We ran PBE0-D3(BJ)//ωB97X-D3(BJ) on the gas-phase abstraction Mo(PhEt)2 + CH3 → Mo(cyclo[C(CH2CH2)CHCHCHCHCH])(PhEt) + CH4 (PhEt: ethylbenzene) (remark: the same calculation in ωB97M-V missed its lab check on transition metals' reaction enthalpies) and found that its ΔrH(298 K) is -17.0 kJ mol⁻¹.

We ran PW6B95-D3(BJ)//ωB97X-D3(BJ) on the silylation channel of the gas-phase Al(CH₃)₂Cl + Si₂Cl₆ reaction leading to Al(SiCl₃)(CH₃)Cl + SiCl₃CH₃ (remark: not checked against measurements) and found that its ΔrH(298 K) is -22.7 kJ mol⁻¹.

When the gas-phase abstraction Ru(cod)(CO)3 + NH2 → Ru(cyclo[CH2CH2CHCHCH2CHCHCH])(CO)3 + NH3 (cod: 1,5-cyclooctadiene) is calculated with ωB97M-V//ωB97X-D3(BJ) (remark: this method missed its lab check on transition metals' reaction enthalpies), the ΔrH(298 K) is -94.3 kJ mol⁻¹, the reaction Gibbs free energy (T = 100 °C, p = 1 bar) is -96.8 kJ mol⁻¹, the reaction Gibbs free energy (T = 200 °C, p = 1 bar) is -97.4 kJ mol⁻¹, the reaction Gibbs free energy (T = 300 °C, p = 1 bar) is -98.0 kJ mol⁻¹ and the reaction Gibbs free energy (T = 400 °C, p = 1 bar) is -98.6 kJ mol⁻¹.

We ran ωB97M-V//ωB97X-D3(BJ) on the ligand redistribution Ta(CH₃)₄Cl(g) + Al(CH₃)₃(g) → Ta(CH₃)₅(g) + Al(CH₃)₂Cl(g) (remark: not checked against measurements) and found that its ΔrH(298 K) is 15.5 kJ mol⁻¹, its reaction Gibbs free energy (T = 100 °C, p = 1 bar) is 15.7 kJ mol⁻¹, its reaction Gibbs free energy (T = 200 °C, p = 1 bar) is 15.0 kJ mol⁻¹, its reaction Gibbs free energy (T = 300 °C, p = 1 bar) is 14.3 kJ mol⁻¹ and its reaction Gibbs free energy (T = 400 °C, p = 1 bar) is 13.5 kJ mol⁻¹.

We ran ωB97M-V//ωB97X-D3(BJ) on the homogeneous gas-phase protolytic reaction between Ta(NH₂)₃Br₂ and NH₃ producing Ta(NH₂)₄Br and HBr (remark: this method missed its lab check on transition metals' reaction enthalpies) and found that its ΔrH(298 K) is 62.7 kJ mol⁻¹, its reaction Gibbs free energy (T = 100 °C, p = 1 bar) is 62.0 kJ mol⁻¹, its reaction Gibbs free energy (T = 200 °C, p = 1 bar) is 61.5 kJ mol⁻¹, its reaction Gibbs free energy (T = 300 °C, p = 1 bar) is 60.9 kJ mol⁻¹ and its reaction Gibbs free energy (T = 400 °C, p = 1 bar) is 60.0 kJ mol⁻¹.

When the gas-phase ligand exchange Ir(hfac)(CO)2 + SiH2Cl2 → IrCl(CO)2 + SiH2ClOC(CF3)(CHC(CF3)(O)) (hfac: hexafluoroacetylacetonate) is calculated with PW6B95-D3(BJ)//ωB97X-D3(BJ) (remark: not checked against measurements), the ΔrH(298 K) is 111.3 kJ mol⁻¹.

We ran PBE0-D3(BJ)//ωB97X-D3(BJ) on the ligand redistribution NbH₂Cl₃(g) + AlH₃(g) → NbH₃Cl₂(g) + AlH₂Cl(g) (remark: not checked against measurements) and found that its ΔrH(298 K) is -32.0 kJ mol⁻¹.

We ran PBE0-D3(BJ)//ωB97X-D3(BJ) on the gas-phase protolysis ScCp3 + N2H4 → Sc(NH2NH)Cp2 + CpH (remark: the same calculation in ωB97M-V missed its lab check on transition metals' reaction enthalpies) and found that its ΔrH(298 K) is -10.9 kJ mol⁻¹.

We ran PBE0-D3(BJ)//ωB97X-D3(BJ) on the gas-phase protolysis In(CH3O)(CH3)2 + CH3OH → In(CH3O)2(CH3) + CH4 and found that its ΔrH(298 K) is -42.6 kJ mol⁻¹.

When the gas-phase oxidative addition Rh(Me-amd)(CO)2 + HF → RhH(Me-amd)F(CO)2 (Me-amd: N,N'-dimethylacetamidinate) is calculated with PW6B95-D3(BJ)//ωB97X-D3(BJ) (remark: the same calculation in ωB97M-V missed its lab check on transition metals' reaction enthalpies; a species has a lower, rearranged form), the ΔrH(298 K) is 63.5 kJ mol⁻¹.

When the gas-phase protolysis IrF6 + PH3 → Ir(PH2)F5 + HF is calculated with r2SCAN-D4//ωB97X-D3(BJ) (remark: the same calculation in ωB97M-V missed its lab check on transition metals' reaction enthalpies; spin-contaminated; a ground state's spin is unsure; a species has a lower, rearranged form; strong spin-orbit coupling is left out), the ΔrH(298 K) is -37.2 kJ mol⁻¹.

We ran PW6B95-D3(BJ)//ωB97X-D3(BJ) on the gas-phase oxidative addition Rh(C₂H₄)₂(acac) + HI → RhH(C₂H₄)₂(acac)I (acac: acetylacetonate) (remark: the same calculation in ωB97M-V missed its lab check on transition metals' reaction enthalpies; a species has a lower, rearranged form) and found that its ΔrH(298 K) is -24.5 kJ mol⁻¹.

When the homogeneous gas-phase protolytic reaction between MoCl₂F₃ and HF producing MoClF₄ and HCl is calculated with PW6B95-D3(BJ)//ωB97X-D3(BJ) (remark: the same calculation in ωB97M-V missed its lab check on transition metals' reaction enthalpies), the ΔrH(298 K) is -3.5 kJ mol⁻¹.

When the gas-phase reaction of Sb(N(CH₃)₂)3 with HCl to form Sb(N(CH₃)₂)2Cl and HN(CH₃)₂ is calculated with ωB97M-V//ωB97X-D3(BJ), the ΔrH(298 K) is -81.8 kJ mol⁻¹, the reaction Gibbs free energy (T = 100 °C, p = 1 bar) is -96.1 kJ mol⁻¹, the reaction Gibbs free energy (T = 200 °C, p = 1 bar) is -100.0 kJ mol⁻¹, the reaction Gibbs free energy (T = 300 °C, p = 1 bar) is -103.7 kJ mol⁻¹ and the reaction Gibbs free energy (T = 400 °C, p = 1 bar) is -107.4 kJ mol⁻¹.

We ran ωB97M-V//ωB97X-D3(BJ) on the gas-phase oxidative addition Rh(EtCp) + H2S → RhH(EtCp)(SH) (remark: this method missed its lab check on transition metals' reaction enthalpies) and found that its ΔrH(298 K) is -188.3 kJ mol⁻¹, its reaction Gibbs free energy (T = 100 °C, p = 1 bar) is -124.0 kJ mol⁻¹, its reaction Gibbs free energy (T = 200 °C, p = 1 bar) is -106.5 kJ mol⁻¹, its reaction Gibbs free energy (T = 300 °C, p = 1 bar) is -89.0 kJ mol⁻¹ and its reaction Gibbs free energy (T = 400 °C, p = 1 bar) is -71.8 kJ mol⁻¹.

We ran ωB97M-V//ωB97X-D3(BJ) on the homogeneous gas-phase protolytic reaction between GeCl(NH₂)₃ and NH₃ producing Ge(NH₂)₄ and HCl and found that its ΔrH(298 K) is 62.5 kJ mol⁻¹, its reaction Gibbs free energy (T = 100 °C, p = 1 bar) is 71.1 kJ mol⁻¹, its reaction Gibbs free energy (T = 200 °C, p = 1 bar) is 72.7 kJ mol⁻¹, its reaction Gibbs free energy (T = 300 °C, p = 1 bar) is 73.9 kJ mol⁻¹ and its reaction Gibbs free energy (T = 400 °C, p = 1 bar) is 74.9 kJ mol⁻¹.

We ran ωB97M-V//ωB97X-D3(BJ) on the gas-phase abstraction Ta((CH3)3CN)(N(CH3)2)3 + OH → Ta((CH3)3CN)(CH3NCH2)(N(CH3)2)2 + H2O (remark: this method missed its lab check on transition metals' reaction enthalpies) and found that its ΔrH(298 K) is -116.6 kJ mol⁻¹, its reaction Gibbs free energy (T = 100 °C, p = 1 bar) is -126.1 kJ mol⁻¹, its reaction Gibbs free energy (T = 200 °C, p = 1 bar) is -128.7 kJ mol⁻¹, its reaction Gibbs free energy (T = 300 °C, p = 1 bar) is -131.4 kJ mol⁻¹ and its reaction Gibbs free energy (T = 400 °C, p = 1 bar) is -134.1 kJ mol⁻¹.

When the homogeneous gas-phase protolytic reaction between GeH₃F and HF producing GeH₂F₂ and H₂ is calculated with PBE0-D3(BJ)//ωB97X-D3(BJ), the ΔrH(298 K) is -53.6 kJ mol⁻¹.

When the vapor-phase conversion of Mo(C₆H₆)(CO)₂ into MoH(C₆H₆)(CH₃)(CO)₂ via CH₄ oxidative addition is calculated with PBE0-D3(BJ)//ωB97X-D3(BJ) (remark: the same calculation in ωB97M-V missed its lab check on transition metals' reaction enthalpies; the path may end in a higher isomer of the product), the ΔrH(298 K) is -7.8 kJ mol⁻¹.

When the gas-phase protolysis MoHCp(CO)3 + N2H4 → MoH(NH2NH)(CO)3 + CpH is calculated with r2SCAN-D4//ωB97X-D3(BJ) (remark: the same calculation in ωB97M-V missed its lab check on transition metals' reaction enthalpies), the ΔrH(298 K) is 132.9 kJ mol⁻¹.

We ran PBE0-D3(BJ)//ωB97X-D3(BJ) on the gas-phase reaction Ir(Me-amd)(CO)₂ + HCl → IrCl(CO)₂ + HMe-amd (HMe-amd: N,N'-dimethylacetamidine, Me-amd: N,N'-dimethylacetamidinate) (remark: the same calculation in ωB97M-V missed its lab check on transition metals' reaction enthalpies) and found that its ΔrH(298 K) is 65.2 kJ mol⁻¹.

We ran PBE0-D3(BJ)//ωB97X-D3(BJ) on the ligand redistribution Co(CH₂CHCH₂)(CO)₃(g) + AlH(CH₃)₂(g) → CoH(CO)₃(g) + Al(CH₂CHCH₂)(CH₃)₂(g) (remark: not checked against measurements) and found that its ΔrH(298 K) is 46.8 kJ mol⁻¹.

We ran ωB97M-V//ωB97X-D3(BJ) on the homogeneous gas-phase protolytic reaction between Ti(CH₃)Cl₃ and HI producing TiCl₃I and CH₄ (remark: this method missed its lab check on transition metals' reaction enthalpies) and found that its ΔrH(298 K) is -133.1 kJ mol⁻¹, its reaction Gibbs free energy (T = 100 °C, p = 1 bar) is -127.7 kJ mol⁻¹, its reaction Gibbs free energy (T = 200 °C, p = 1 bar) is -125.5 kJ mol⁻¹, its reaction Gibbs free energy (T = 300 °C, p = 1 bar) is -123.0 kJ mol⁻¹ and its reaction Gibbs free energy (T = 400 °C, p = 1 bar) is -120.3 kJ mol⁻¹.

We ran PW6B95-D3(BJ)//ωB97X-D3(BJ) on the vapor-phase conversion of CuI into Cu(NH₂)₂I via N₂H₄ oxidative addition (remark: the same calculation in ωB97M-V missed its lab check on transition metals' reaction enthalpies; spin-contaminated; the path may end in a higher isomer of the product) and found that its ΔrH(298 K) is -27.7 kJ mol⁻¹.

When the gas-phase oxidative addition MoCp(CO)(NO) + HBr → MoHCpBr(CO)(NO) is calculated with r2SCAN-D4//ωB97X-D3(BJ) (ωB97X-V for some structures) (remark: the same calculation in ωB97M-V missed its lab check on transition metals' reaction enthalpies; the path may end in a higher isomer of the product), the ΔrH(298 K) is -186.5 kJ mol⁻¹.

We ran CCSD(T)//ωB97X-D3(BJ) on the silylation channel of the gas-phase IrCl(CO)₃ + SiHCl₃ reaction leading to Ir(SiCl₃)(CO)₃ + HCl (remark: not checked against measurements) and found that its ΔrH(298 K) is 16.1 kJ mol⁻¹.

We ran r2SCAN-D4//ωB97X-D3(BJ) on the gas-phase insertion Pt(MeCp)(CH3)3 + SiF2 → Pt(SiF2CH3)(MeCp)(CH3)2 (remark: the same calculation in ωB97M-V missed its lab check on transition metals' reaction enthalpies) and found that its ΔrH(298 K) is -304.3 kJ mol⁻¹.

When the insertion reaction B(CH₃)₃ + SiHCl → CH₃B(CH₃)SiHClCH₃ in the gas phase is calculated with PW6B95-D3(BJ)//ωB97X-D3(BJ), the ΔrH(298 K) is -169.0 kJ mol⁻¹.

We ran ωB97M-V//ωB97X-D3(BJ) on the gas-phase ligand exchange YCp3 + AlCl3 → YCp2Cl + AlCpCl2 (remark: not checked against measurements) and found that its ΔrH(298 K) is 6.4 kJ mol⁻¹, its reaction Gibbs free energy (T = 100 °C, p = 1 bar) is -15.2 kJ mol⁻¹, its reaction Gibbs free energy (T = 200 °C, p = 1 bar) is -20.4 kJ mol⁻¹, its reaction Gibbs free energy (T = 300 °C, p = 1 bar) is -25.4 kJ mol⁻¹ and its reaction Gibbs free energy (T = 400 °C, p = 1 bar) is -30.4 kJ mol⁻¹.

When the ligand redistribution In(C₂H₅)₂(CH₃)(g) + Zn(C₂H₅)₂(g) → In(C₂H₅)₃(g) + Zn(C₂H₅)(CH₃)(g) is calculated with ωB97M-V//ωB97X-D3(BJ) (remark: not checked against measurements), the ΔrH(298 K) is -4.6 kJ mol⁻¹, the reaction Gibbs free energy (T = 100 °C, p = 1 bar) is -3.5 kJ mol⁻¹, the reaction Gibbs free energy (T = 200 °C, p = 1 bar) is -3.1 kJ mol⁻¹, the reaction Gibbs free energy (T = 300 °C, p = 1 bar) is -2.8 kJ mol⁻¹ and the reaction Gibbs free energy (T = 400 °C, p = 1 bar) is -2.4 kJ mol⁻¹.

We ran PBE0-D3(BJ)//ωB97X-D3(BJ) on the gas-phase protolysis GaClF2 + HCl → GaCl2F + HF and found that its ΔrH(298 K) is -35.1 kJ mol⁻¹.

We ran PW6B95-D3(BJ)//ωB97X-D3(BJ) on the gas-phase oxidative addition TaHCp2 + CH3OH → TaH2(CH3O)Cp2 (remark: the same calculation in ωB97M-V missed its lab check on transition metals' reaction enthalpies; strong spin-orbit coupling is left out; the path may end in a higher isomer of the product) and found that its ΔrH(298 K) is -143.6 kJ mol⁻¹.